Simulation summary

## NaMg2AlSeS3 (Cm)
DFT-PBEsol results
energy of formation: -1.2 eV per atom

## barium calcium tantalum oxide Ba<sub>4</sub>CaTa<sub>3</sub>O<sub>12</sub> (Im-3m, cubic)
DFT-r2SCAN results
energy of formation: -3.3 eV per atom

## Mg<sub>3</sub>Y<sub>3</sub>CuZn<sub>2</sub> intermetallic (P-62m, hexagonal)
r2SCAN+SOC results
remark: doubtful: it includes the strain energy of another functional's geometry
energy of formation: -0.3 eV per atom

## BiCaSe<sub>2</sub>Br (C2/m, monoclinic)
PBEsol+D3(BJ) results
remark: doubtful: it includes the strain energy of another functional's geometry
energy of formation: -1.2 eV per atom

## zirconium selenide Zr<sub>2</sub>Se<sub>3</sub> (R-3, rhombohedral)
PET-MAD-S 1.6 (machine-learned potential) results
energy of formation: -1.6 eV per atom

## AlIn<sub>2</sub>N<sub>2</sub>P (Imm2, orthorhombic)
PET-OMAD-S (machine-learned potential) results
energy of formation: 0.0 eV per atom

## Co<sub>3</sub>Pd intermetallic (I4/mmm, tetragonal)
vdW-DF2 results
remark: doubtful: it includes the strain energy of another functional's geometry
energy of formation: 0.2 eV per atom

## gold indium antimonide Au<sub>4</sub>InSb (F-43m, cubic)
PET-MAD-S 1.6 (machine-learned potential) results
energy of formation: 0.1 eV per atom